Formula; Symmetry; Functional; Remark; Magnetic moment [Bohr magnetons per atom]
rubidium hexafluorohafnate (Rb2HfF6); P-3m1; r²SCAN; -; 0.00
Pt3Cs2Se4; Fmmm; HSE06; -; 0.00
Ni3Hf4As8; P-4m2; r²SCAN; -; 0.00
CrTbB4; Pbam; r²SCAN; 4f moments left out; 0.00
cesium magnesium iodide (CsMgI3); P63/mmc; r²SCAN; -; 0.00
AlK2H5; P4/mmm; r²SCAN; -; 0.00
V4RbO8; C2/m; r2SCAN+U; -; 0.38
SrRu3O9; P21/m; r²SCAN; -; 0.00
PdZnLa2O6; P21/c; r²SCAN; -; 0.00
YKO2; R-3m; r²SCAN; -; 0.00
Ag4LiF5; I4; r²SCAN; -; 0.00
FeMnGe2; P21; r²SCAN; -; 1.19